First-principles data

BaLi<sub>2</sub>SiTe<sub>3</sub>Se (Cm, monoclinic) by PBEsol => atomic volume 28.8 Å³ per atom
CdRuPdIn (F-43m) by HSE06 => atomic volume 16.6 Å³ per atom
YV2Ga2 (I4/mmm), at 15 GPa by LDA => atomic volume 15.0 Å³ per atom
AgAuS2 (C2/m), +2% uniaxial strain along [100] by r2SCAN+D3(BJ) => atomic volume 20.2 Å³ per atom
Fe<sub>6</sub>PbSi (P4/mmm, tetragonal) by PET-OMat-S (machine-learned potential) => atomic volume 12.7 Å³ per atom
ZnB2GeO6 (R-3) by r2SCAN => atomic volume 8.7 Å³ per atom
ordered Sn<sub>0.125</sub>Ge<sub>0.625</sub>Si<sub>0.25</sub> (Cmm2, orthorhombic), (001) in-plane biaxial strain of +3% by vdW-DF2 => atomic volume 27.6 Å³ per atom
MnFe<sub>2</sub>In (Fm-3m, cubic) by HSE06 (remark: not the ground state) => atomic volume 16.0 Å³ per atom